Task: estimate the r2SCAN meta-GGA result for YIrSb (space group Pnma).
Answer: DOS at EF with SOC 0.44 per eV per atom

Task: estimate the r2SCAN meta-GGA result for MoNi4Pt5 (space group P4/mmm).
Answer: DOS at EF with SOC 0.97 per eV per atom